First-principles data

[r²SCAN+rVV10] Se16O31 in P1: formation energy per atom = -0.7 eV per atom